First-principles data

[BEEF-vdW] cubic Al4Ba6Mg19 (space group F-43m): atomic volume = 29 Å^3/atom
[r2SCAN] BaSc2Se4 (space group Pnma): formation energy from the elements = -2.1 eV/atom
[r2SCAN] (010)-oriented orthorhombic Ca3HfO7Sn surface (space group Pmc21): surface energy = 1.3 J m⁻²
[r²SCAN+rVV10] tetragonal AlPt2Zn (space group P4/mmm): mass density = 14.19 g/cc, decomposition energy ΔEd (compound minus competing phases) = 17 meV atom⁻¹, cohesive energy per atom = 5.27 eV/atom, D(EF) = 0.22 per eV per atom
[r²SCAN+rVV10] monoclinic lead monosulfide (space group C2/m): mass density = 5.76 g/cc, decomposition energy ΔEd (compound minus competing phases) = 104 meV atom⁻¹, cohesive energy per atom = 3.64 eV/atom; vs observed: PbS (Fm-3m): cohesive energy = 570 kJ/mol (heats of formation); PbS (phase not stated): density = 7500 kg/m³ (cubic)
[PBEsol] monoclinic Cu49Ge6Ni2 (space group Cm): formation energy from the elements = 0.0 eV/atom
[r²SCAN+rVV10] hexagonal CsMo6N18Ta7 (space group P-62m): mass density = 9.22 g/cc, cohesive energy per atom = 6.56 eV/atom, D(EF) = 0.363 per eV per atom
[r²SCAN+U+rVV10] Cu2Si2O5 (space group P2/c): magnetization M = 0.0 μ_B/atom
[r2SCAN] monoclinic C2TaZr2 (space group C2/c): formation energy from the elements = -0.8 eV/atom
[r²SCAN+rVV10] Th3Sc3Zr4Pt7Au3Pb7Sn3 (space group R3m), neutral Au vacancy, Au-rich: E_f = 2.0 eV
[r2SCAN] (0001)-oriented graphitic zinc monoxide surface: surface energy = 0.6 J m⁻²
[r2SCAN] Cu5Si (space group P-62m): computed band gap = 0.0 eV